First-principles data

Al5Co2Pt2Rh (P4/mmm, no. 123)
functional: optB88-vdW
average DOS within approximately ±0.2 eV of the Fermi level: 0.415 states/eV per atom
spin polarisation in the vicinity of the Fermi level: 21.20 %
maximum atom-resolved spin moment: 0.404 μ_B

cubic MoC (Fm-3m)
functional: PBEsol
E_f: 0.1 eV/atom
experiment: MoC (phase not stated): formation enthalpy -2 kcal/mol (298 K)